Computed values

| compound | functional | remark | migration energy (Em) [eV] |
|---|---|---|---|
| diffusion of the pair of substitutional Ru and a vacancy on Al sites in bulk CsCl-type RhAl | RPBE | not checked against measurements; not relaxed in its magnetic state; a lower path may exist | 2.96 |